Crystal	Symmetry	Case	Functional	Remark	Largest local spin magnetic moment μ_spin [μ_B]	Largest single-atom μ_orb (magnitude) [μ_B]
Cs2 F5 Mo1	P4/mmm	under biaxial strain of -1.5% in the (001) plane	r2SCAN+SOC	not the ground state	2.558	0.059